First-principles data

Within PBEsol, Fe5Co2Pd2Ni (Amm2) (-2% uniaxial strain along [100]) is found to have a lattice constant a of 2.633 Å, a lattice constant b of 4.165 Å, a lattice constant c of 21.60 Å, a density of 9.374 g/cm³, a mean distance to the nearest neighbour of 2.423 Å and a shortest distance from Co to its first shell of neighbours of 2.316 Å.
Within PBE, SnGe2Si7 (R3m) is found to have a lattice constant a of 3.985 Å, a lattice constant c of 48.88 Å, a density of 3.413 g/cm³, a mean distance to the nearest neighbour of 2.397 Å, a shortest distance from Ge to its first shell of neighbours of 2.430 Å and a longest distance from Ge to its first shell of neighbours of 2.669 Å.